Simulation summary

r²SCAN+rVV10 run on (201)-oriented SrZn2Sb2 surface (space group #129) finished: specific surface energy = 0.6 J/m2